HSE06 on r2SCAN geometries predicts that a Ga atom (bonded to 4 O at 1.82 to 1.94 Å) in underdense amorphous InGaZnO<sub>4</sub> of density 4.75 g/cm³ (defect-free, quenched sample 4) (remark: such values missed their lab check; a learned potential made the glass; the sign means little, as η is near 1) has a quadrupole coupling C_Q of ⁷¹Ga of -21.8 MHz.